Simulation summary

Formula  Space group  System  Theory  Remark  Result
hexagonal lanthanum oxide  -  Y-for-La substitution, spin state with total moment 1 μB for defect charge +1 and 0 μB for defect charge 0  HSE06 + one-dimensional multiphonon theory  the host also self-traps holes; from an extrapolated curve; such values missed their lab check badly, and real capture can be far faster  hole capture cross-section σp at room temperature via direct multiphonon emission, defect charge q = 0 before capture 7.4e-16 cm²; hole capture cross-section σp at 150 K via direct multiphonon emission, defect charge q = 0 before capture 2.6e-16 cm²; hole capture cross-section σp at 450 K via direct multiphonon emission, defect charge q = 0 before capture 1.2e-15 cm²; hole capture coefficient Cp at room temperature by direct multiphonon capture, initial charge state 0 5.8e-09 cm³/s; activation energy of the hole capture cross section near 300 K for charge state 0 0.04 eV
zinc-blende Si₀.₅Ge₀.₅  -  Co-for-Si substitution, ordered alloy, total magnetic moment 2 μB for q = -1 and 3 μB for q = -2  DD-r²SCAN + one-dimensional multiphonon theory with HSE06 coupling  other routes probably dominate; such values missed their lab check badly, and real capture can be far faster  direct multiphonon electron capture cross-section at room temperature, charge state -1 4.2e-22 cm²
β-Ga2O3  C2/m  vacancy of O next to interstitial H, on the O site with 3 Ga neighbours at a mean 1.91 Å, net spin 0 μB at charge +3 and 1 μB at charge +2, in a metastable form at charge +3  HISS + one-dimensional multiphonon theory with HSE06 coupling  it has rearranged away from the named sites; one charge is never the lowest (negative U); the pair isn't bound at some charges; one vibration describes it poorly; from an extrapolated curve; near or past the s-wave limit, so it only shows fast capture; such values missed their lab check badly, and real capture can be far faster  direct multiphonon electron capture cross-section at room temperature, charge state +3 3.3e-12 cm²
silicon-I  -  complex formed by a substitutional Sb atom and a substitutional Au atom, spin state with total moment 2 μB for defect charge 0 and 1 μB for defect charge -1  DD-r²SCAN + one-dimensional multiphonon theory with HSE06 coupling  the spin is unsure; from an extrapolated curve; other routes probably dominate; such values missed their lab check badly, and real capture can be far faster  hole capture cross-section σp at room temperature via direct multiphonon emission, defect charge q = -1 before capture 1e-21 cm²
4H-silicon carbide  P6₃mc  Mn-for-Si substitution, h configuration on the Si sublattice, M(q = +1) = 2 μ_B, M(q = 0) = 3 μ_B  r²SCAN + one-dimensional multiphonon theory with HSE06 coupling  from an extrapolated curve; other routes probably dominate; such values missed their lab check badly, and real capture can be far faster  direct multiphonon electron capture cross-section at room temperature, charge state +1 8.2e-20 cm²
IGZO  P2/m  complex formed by an O self-interstitial and a H interstitial, cation-ordered structure, total magnetic moment 1 μB for q = +2 and 0 μB for q = +1, metastable configuration at q = +1  r²SCAN + one-dimensional multiphonon theory with HSE06 coupling  the pair isn't bound at some charges; one vibration describes it poorly; one charge would lose its carrier to a band; other routes probably dominate; such values missed their lab check badly, and real capture can be far faster  direct multiphonon electron capture cross-section at room temperature, charge state +2 2.1e-21 cm²
α-Al2O3  R-3c  Ca on Al's site, net spin 3 μB at charge +2 and 2 μB at charge +1  HISS + one-dimensional multiphonon theory with HSE06 coupling  the spin is unsure; such values missed their lab check badly, and real capture can be far faster  hole capture cross-section σp at room temperature via direct multiphonon emission, defect charge q = +1 before capture 5.1e-20 cm²
low quartz (silica)  -  Fe interstitial, total spin moment of 3 μB in the +1 charge state and 4 μB in the 0 charge state, with a metastable structure in the +1 charge state  HSE06 + one-dimensional multiphonon theory  the carrier changes its orbital on the way; one vibration describes it poorly; from an extrapolated curve; other routes probably dominate; such values missed their lab check badly, and real capture can be far faster  direct multiphonon electron capture cross-section at room temperature, charge state +1 4.4e-18 cm²; direct multiphonon electron capture cross-section at 150 K, charge state +1 7.7e-24 cm²; direct multiphonon electron capture cross-section at 450 K, charge state +1 3.1e-16 cm²; nonradiative electron capture coefficient at room temperature, direct multiphonon emission, for a center initially in charge state +1 7.3e-11 cm³/s; apparent activation energy for thermally activated electron capture, from σn(T) near 300 K, capture at charge +1 0.34 eV